First-principles data

## intermetallic MgYHgTl (No. 216), (110) facet, 15.3 Å film
vdW-DF3-opt1 results
remark: doubtful: it includes the strain energy of another functional's geometry
specific surface energy: 0.83 J/m2

## Mo₂O₃ (dimolybdenum trioxide) (No. 167), (112̄0) facet, 9.3 Å film
DFT-HSE06 results
remark: doubtful: it includes the strain energy of another functional's geometry
specific surface energy: 2.13 J/m2

## Ba2SrWO6 (C2/m), (010) surface, 6.0 Å film
WC results
remark: doubtful: it includes the strain energy of another functional's geometry
specific surface energy: 0.83 J/m2

## intermetallic Rh₂PdSn (No. 139), (100) facet, 6.1 Å film
DFT-r2SCAN results
specific surface energy: 1.69 J/m2

## intermetallic Ru₂RhAl₃ (No. 123), (110) facet, 6.3 Å film
DFT-r2SCAN results
specific surface energy: 2.37 J/m2

## AuCd-type MoPt, (110) facet, 5.8 Å film
MEAM (force field) results
specific surface energy: 2.70 J/m2

## intermetallic Ni₂Cu₁₃ (No. 2), (100) facet, 8.1 Å film
MEAM (force field) results
specific surface energy: 1.46 J/m2

## scandium vanadium boride ScVB₄ (No. 191), (112̄0) facet, 9.1 Å film
DFT-HSE06 results
remark: doubtful: it includes the strain energy of another functional's geometry
specific surface energy: 3.42 J/m2

## Zr2CoS4 (Cm), (010) surface, 7.2 Å film
DFT-r2SCAN results
specific surface energy: 0.83 J/m2

## intermetallic Ta₅Au (No. 65), (100) facet, 6.9 Å film
DFT-PBEsol results
specific surface energy: 2.85 J/m2

## intermetallic IrNi₃ (No. 123), (110) facet, 11.0 Å film
PET-OMat-S (machine-learned potential) results
specific surface energy: 2.41 J/m2

## KNCO (No. 160), (112̄0) facet, 12.5 Å film
DFT-HSE06 results
specific surface energy: 0.17 J/m2